First-principles data

According to ωB97M-V//ωB97X-D3(BJ), the gas-phase dissociative electron attachment e⁻ + Hguan → CH3CHNHC(N(CH3)2)NCH(CH3)2⁻ + CH3 (parent molecule: N,N'-diisopropyl-N'',N''-dimethylguanidine) (remark: not checked against measurements) has a thermodynamic threshold energy at 0 K of 3.28 eV.